Calculated properties

rev-vdW-DF2 run on clean RuAl(110), ordered monolayer of the phosphonic acid C11H26NO3P (R-PO(OH)2 → RPO3H* + ½ H2, R = 11-aminoundecyl), packing density 3.99 molecules/nm², 1 per supercell (remark: this kind of calculation missed its lab check; r2SCAN+rVV10's magnetism here may be an artefact; such tilts were far too large) finished: cant angle of the chains from the surface normal = 46 deg
CCSD(T)//ωB97X-D3(BJ) run on gas-phase formation of In(SiHCl2)F2 and HF from InF3 and SiH2Cl2 by silylation (remark: not checked against measurements) finished: molar reaction enthalpy ΔrH at T = 298 K = -1.8 kJ/mol
HISS + one-dimensional multiphonon theory with HSE06 coupling run on rutile SnO2 (#136), S on the O site (S_O), total spin moment of 1 μB in the +1 charge state and 0 μB in the 0 charge state (remark: one charge is never the lowest (negative U); such values missed their lab check badly, and real capture can be far faster) finished: direct multiphonon hole capture cross-section at 300 K, charge state 0 = 4.2e-16 cm²
hybrid DFT (HSE06) run on an O vacancy near the interface of amorphous La2O3 on amorphous SiO2, 2.9 Å into the amorphous La2O3 from interface 2, at a site bonded to 4 La (remark: one site in one model; the carrier is trapped on other atoms nearby; this method missed its lab check) finished: isotropic HFCC (139La) of the atom with the largest spin population, charge state +1 = 402.0 MHz
RPBE//r2SCAN+rVV10 run on β-Si3N4(0001) with 6.0 OH and 6.0 NH per nm², after replacing 2.0 OH per nm² by Br, reaction OH(surface) + 1/2 Br2(g) → Br(surface) + 1/2 O2(g) + 1/2 H2(g), 1.50 nm² cell (remark: not checked against measurements; the starting surface has a lower form) finished: cumulative average reaction energy up to this coverage, starting from zero = 2.23 eV
ωB97M-V//ωB97X-D3(BJ) run on gas-phase oxidative addition Pt(acac)2 + CH3OH → PtH(CH3O)(acac)2, acac: acetylacetonate finished: Eckart tunnelling correction κ for the highest-energy TS at 100 °C = 3.6, Eckart tunnelling correction κ for the highest-energy TS at 200 °C = 2.1, Eckart tunnelling correction κ for the highest-energy TS at 300 °C = 1.6, Eckart tunnelling correction κ for the highest-energy TS at 400 °C = 1.4
DFT-LDA run on rutile-phase TiO2 doped substitutionally with 1 Sc in place of Ti and interstitially with 1 Li per 16 formula units, lowest-energy configuration found, relaxed to zero stress, space group P1, parent rutile axes with a ≤ b (remark: the same calculation in r2SCAN+rVV10 missed its lab check; the rutile cell can't hold a distortion that may lower it; undoped rutile TiO2 comes out much too soft) finished: soft-mode frequency along the a axis = 126 cm^-1, soft-mode frequency along the b axis = 126 cm^-1, soft-mode frequency ωs in the c direction = 146 cm^-1, relative contribution of the soft mode to the lattice dielectric constant along a = 0.10, soft-mode fraction of the ionic dielectric constant along b = 0.16, relative contribution of the soft mode to the lattice dielectric constant along c = 0.31
HISS run on rutile (TiO2), Pt on the Ti site (Pt_Ti), total spin moment of 0 μB in the 0 charge state and 1 μB in the -1 charge state (remark: depends on the cell's size; such values missed their lab check) finished: vertical optical ionization energy, electron to the conduction band, initial charge state -1 = 1.83 eV
DFT (r2SCAN) run on amorphous Ga-Zn mixed oxide with a molar Ga-to-Zn ratio of 1:1, Zn atom (bonded to 5 O; 3.94 Å from the defect) at an O vacancy (charge 0; the missing O was bonded to 2 Ga and 1 Zn; nearest metals Ga at 1.5 Å, Ga at 1.6 Å, Zn at 2.3 Å, Zn at 3.3 Å and Ga at 3.6 Å) (remark: such values missed their lab check; a learned potential made the glass) finished: ⁶⁷Zn quadrupole coupling C_Q (eQV_zz/h) = -9.7 MHz, EFG asymmetry parameter η = 0.81
PW6B95-D3(BJ)//ωB97X-D3(BJ) run on product complex of the gas-phase ligand exchange Cu(hfac)(cod) + AlH3 → CuH(cod) + AlH2(hfac), singlet; cod: 1,5-cyclooctadiene, hfac: hexafluoroacetylacetonate (remark: not checked against measurements) finished: ΔH_298 with respect to the isolated reactants = -191.0 kJ/mol
rev-vdW-DF2 run on clean wurtzite ZnO(10-10), ordered monolayer of the carboxylic acid C11H5F17O2 (R-COOH → RCOO* + H*, R = 1H,1H,2H,2H-perfluorodecyl, H* on a surface anion), packing density 2.39 molecules/nm², 2 per supercell finished: number of gauche dihedrals in the tail chains = 2 per cell, mean number of adsorbate–substrate bonds = 2 per molecule, average O(molecule)–Zn(surface) bond distance = 2.02 Å
r2SCAN+rVV10 run on Co(0001) with an adatom, added Co atom (originally bonded to 3 Co) carrying 2 HCOO, periodic surface cell, 1.31 nm² in area (remark: a state may be metastable) finished: Bader atomic charge of Co = 0.63 e, summed ligand Bader charge = -1.42 e, outward displacement Δz of the cobalt atom = 0.13 Å, smallest bond length linking the cobalt atom to the surface = 2.26 Å, CN of Co to the surface (remaining bonds, excluding ligands) = 4